Simulation summary

When one impact of a neutral 50 eV Ar atom on hydroxylated monoclinic HfO2(001), with 7.6 bridging OH per nm², after adding 7.6 HF per nm² (incident along the normal, aimed at a point 0.1 Å from the highest Hf atom, on a line that passes 0.70 Å from F at the top and 1.99 Å from H at the top, slab at 0 K) is calculated with r2SCAN meta-GGA (remark: not checked against measurements; a longer run might end differently; an atom too slow to escape was removed all the same; one trajectory, not a mean), the lasting energy change (of the relaxed slab and whatever left it, at rest, over the untouched slab and the free projectile) is 4.63 eV.
We ran r2SCAN meta-GGA on one impact of a neutral 25 eV Ar atom on H-saturated Si(111) (one H per top Si) after 7.8 nm⁻² of exchange, Cl replacing H (normal incidence, impact parameter 1.72 Å to Cl (2.1 Å above the top) and 1.72 Å to Si (at the top), slab at 0 K) (remark: not checked against measurements; one trajectory, not a mean) and found that its lasting energy change (of the relaxed slab holding the Ar and whatever left it, at rest, over the untouched slab and the free projectile) is 6.63 eV.